Computed values

When tetragonal TiNbSb [P4/nmm, tetragonal] is calculated with r2SCAN+rVV10 (remark: doubtful: it includes the strain energy of another functional's geometry), the ΔE (vs. I4mm phase) is 18.70 meV/atom.